Simulation summary

compound, symmetry, system, method, remark, result
ScTe, P63/mmc, "S substituting for Te (site 2 of 2), 25% S", DFT (r2SCAN), "doubtful: the average over energy may be far from the value at the Fermi level itself, and can even change the other way", density of states within about 0.4 eV of the Fermi energy 0.684 states/eV per atom
(001) EuGa surface, "C2/m, #12", 15.7 Å thin film, hybrid DFT (HSE06), -, magnetization M 3.58 μB/atom
Au4In2SnSb, I4/mmm, "Pb substituting for Sn, 1 in 4", hybrid DFT (HSE06), -, substitutional energy 0.16 eV
(10-10) KGdTe2 surface, "R-3m, #166", 7.7 Å thin film, HSE12, -, ionization energy 4.96 eV
CdIn2SeTe3, "P1, #1", "neutral In-on-Se antisite defect (In_Se), 35-site supercell", hybrid DFT (HSE06), -, calculated widest DOS gap near the Fermi level E_F 0.708 eV; calculated E_LUMO − E_HOMO 0.000 eV
NdCo2As2, "I4/mmm, #139", -, PBEsol+U+SOC, -, magnetization M 1.01 μB/atom
InGaS3, P61, "Mo substituting for Ga, 1 in 6", MS0, -, total spin moment per cell 1.001 Bohr magnetons; maximum spin magnetic moment on a single atom 0.778 Bohr magnetons
(0001) Ta2Mo5 surface, "R-3m, #166", 6.4 Å thin film, DFT-PBEsol, -, work function 4.04 eV